Interstitial Fe in zinc-blende GaAs (space group F-43m) (charge +1, spin 3/2, about C3v symmetry, nucleus: As with 4 Ga at 2.39 to 2.46 Å, 5.01 Å from the atom with the most spin) was studied in r2SCAN on HSE06 geometries (remark: the isotropic part lacks core polarization; in a test radical the isotropic part was over 25% off the all-electron value), where its A_iso(⁷⁵As) equals 5.96 MHz and its ⁷⁵As anisotropic HFCC (A∥ − A_iso)/2 equals 1.22 MHz.